Formula  Symmetry  Theory  Result
orthorhombic B2 H8 Mg1  F222  r²SCAN  V_zz(B) 0.26 ×10²¹ V/m²; EFG asymmetry parameter η at the B site 0.47; magnitude of the B quadrupole coupling constant 0.251 MHz; position of the highest-frequency peak in the boron NQR spectrum 0.130 MHz
tetragonal In1 Ni1 Te2  I-42d  r2SCAN+rVV10  Ni-3d N(E_F) per eV per Ni atom 1.15; In-5s N(E_F) per eV per In atom 0.032; In-5p N(E_F) per eV per In atom 0.13; Te-5s N(E_F) per eV per Te atom 0.023; Te-5p N(E_F) per eV per Te atom 0.33
tetragonal Hf1 Ru2 Y1  P4/mmm  r²SCAN  bulk modulus B_0 158 GPa
tetragonal F1 N1 U1  P4/nmm  r²SCAN  V_zz(N) 0.148 ×10²¹ V/m²; EFG asymmetry parameter η at the N site 0.00; magnitude of the N quadrupole coupling constant 0.073 MHz; position of the highest-frequency peak in the nitrogen NQR spectrum 0.055 MHz; V_zz(F) 1.03 ×10²¹ V/m²; EFG asymmetry parameter η at the F site 0.00